{"compound": "GaTeSe2", "space_group": "P1", "method": "r2SCAN+rVV10", "electron density of states mass [m_e]": 1.6, "effective density of conduction states at 300 K [per cm³]": 5e+19, "distance to the next conduction band [eV]": 0.28, "hole mass [m_e]": 1.2, "hole density of states mass [m_e]": 2.5, "effective density of valence states at 300 K [per cm³]": 9.7e+19}
{"compound": "Cu2BeGeTe4", "space_group": "I-4", "method": "r2SCAN+rVV10", "energy of formation [eV per atom]": -0.19}
{"compound": "RbKCdO2", "space_group": "I4mm", "method": "r²SCAN", "nearest neighbours (Cd–O) [Å]": 1.96, "nearest neighbours (Rb–O) [Å]": 2.74, "nearest neighbours (K–O) [Å]": 2.75}
{"compound": "ZrCoGe3", "space_group": "Pbcm", "method": "r²SCAN", "electrons per atom (filled shells, Zr 4d)": 3.2, "band centre from the Fermi level (filled shells, Zr 4d) [eV]": -2.41, "electrons per atom (filled shells, Co 3d)": 8.0, "band centre from the Fermi level (filled shells, Co 3d) [eV]": -1.96, "electrons per atom (filled shells, Ge 4s)": 1.4, "band centre from the Fermi level (filled shells, Ge 4s) [eV]": -8.63}